With AM05, we obtain for neutral silicon on the carbon site (SiC) (site 2 of 3) in Si5C3Ge2 (P3m1) (30-atom supercell, elemental reference states) (remark: doubtful: it includes the strain energy of another functional's geometry) an energy of formation of 0.79 eV. Calculations on a sheet of ScBiSb2Te6 with HSE06 yield a theoretical max. energy gap near EF of 1.283 eV and a theoretical HOMO-LUMO gap of 1.283 eV.